According to r²SCAN+DMFT at 600 K with a fixed double counting, Ti₄V₄Fe₁₄NiBeSi₈ (F4̄3m) (double counting: fixed, bands: r2scan, kelvin: 600) (remark: with mostly assumed scattering) has a paramagnetic-state electron thermal conductivity at 600 K from dynamical mean-field theory of 5.0 W/mK. According to r²SCAN+DMFT at 600 K with a fixed double counting, MnFeSi₂ (manganese iron silicide) (P2₁) (double counting: fixed, bands: r2scan, kelvin: 600) (remark: with mostly assumed scattering) has a paramagnetic-state electron thermal conductivity at 600 K from dynamical mean-field theory of 5.9 W/mK. At the r²SCAN+DMFT at 600 K with a fixed double counting level, L12 TaCo₃ (Pm3̄m) (double counting: fixed, bands: r2scan, kelvin: 600) (remark: with mostly assumed scattering) shows a paramagnetic-state electron thermal conductivity at 600 K from dynamical mean-field theory of 35.8 W/mK. According to r²SCAN+DMFT at 600 K with a fixed double counting, CrRh₃ intermetallic (P6₃/mmc) (double counting: fixed, bands: r2scan, kelvin: 600) (remark: with mostly assumed scattering) has a paramagnetic-state electron thermal conductivity at 600 K from dynamical mean-field theory of 46.7 W/mK. According to r²SCAN+DMFT at 600 K with J = 0.2 eV and a fixed double counting, FeNi8 (I4/mmm) (j: 0.2, double counting: fixed, bands: r2scan, kelvin: 600) (remark: with mostly assumed scattering) has a paramagnetic-state electron thermal conductivity at 600 K from dynamical mean-field theory of 48.6 W/mK. According to r²SCAN+DMFT at 600 K with a fixed double counting, FeCo₂B₃ (iron cobalt boride) (Cmcm) (double counting: fixed, bands: r2scan, kelvin: 600) (remark: with mostly assumed scattering) has a paramagnetic-state electron thermal conductivity at 600 K from dynamical mean-field theory of 17.0 W/mK. According to r²SCAN+DMFT at 600 K, Ru₂VO₆ (ruthenium vanadium oxide) (P4₂/mnm) (double counting: following, bands: r2scan, kelvin: 600) (remark: with mostly assumed scattering) has a paramagnetic-state electron thermal conductivity at 600 K from dynamical mean-field theory of 8.3 W/mK.